DFT results

According to PBEsol on rescaled r²SCAN geometries, cleavage along a (100) plane doped with Y at Cu sites in Cu [Fm$\bar{3}$m] (3.92 Y per nm² or 1 per 4 primitive cells of the plane, neutral cell, cut between atomic planes 1.79 Å apart) (remark: not checked against measurements) has a change in the rigid work of separation per Y atom (from the pure crystal's) of -0.71 eV, a peak traction (in rigid separation, estimated at r2SCAN's peak opening) of 20.5 GPa and a relative change in the peak traction (from the pure crystal's, estimated at r2SCAN's peak opening) of -17.9 %.